Calculated properties

BiIn$_{3}$Ba (space group I4mm, #107); r2SCAN+rVV10; heat of formation: -0.43 eV/atom